Computed values

Crystal & Space group & Case & Theory & Remark & Isotropic hyperfine parameter a for zirconium-91 [MHz] \\
\hline
monoclinic zirconia & P2$_{1}$/c & Cl$_{\mathrm{O}}$–Ga$_{\mathrm{Zr}}$ center, charge +1, spin 1/2, on the O site with 3 Zr at a mean 2.09 Å, about C1 symmetry, nucleus: Zr with 7 O at 2.05 to 2.30 Å, 2.05 Å from the atom with the most spin & r2SCAN on HSE06 geometries & this charge is never the stable one; the isotropic part is numerically unsure by about 3 MHz; the isotropic part lacks core polarization; in a test radical the isotropic part was over 25% off the all-electron value & 12.3 \\
ordered Hf$_{0.5}$Zr$_{0.5}$O$_{2}$ & Pc & W$_{\mathrm{Hf}}$–O$_{\mathrm{i}}$ center, polar orthorhombic phase, Hf and Zr in alternate (001) planes, charge -2, spin 1, about C1 symmetry, nucleus: Zr with 8 O at 2.06 to 2.87 Å, 3.51 Å from the atom with the most spin & PBEsol on HSE06 geometries & hardly checked against measurements for such a metal; the isotropic part is numerically unsure by about 3 MHz; the isotropic part lacks core polarization & -5.70 \\